DFT results

With r²SCAN, we obtain for 2H-silicon carbide(10-10) surface [P6$_3$mc] (outermost layer SiC, subsurface SiC, from the bulk band edges) a VBM depth below vacuum of 5.81 eV. In experiments on SiC (phase not stated), the ionisation energy is 6.46 eV (p-type; sum of electron affinity and band gap).

Calculations on YMgScSe$_4$(0 0 1) surface [Imma] (outermost layer half a plane of Mg, subsurface Sc$_2$Se$_4$, from the bulk band edges) with HSE06 yield a VBM depth below vacuum of 6.30 eV.

With HSE06, we obtain for the (100) surface of pyrite-type GeN2 [Pa-3] (ending in N over Ge, from the bulk band edges) a VBM depth below vacuum of 6.11 eV.

With HSE06, we obtain for SrZnV$_2$O$_7$(1 0 -1) surface [P2$_1$/c] (outermost layer O, subsurface ZnO and VO, from the bulk band edges) a VBM depth below vacuum of 8.22 eV.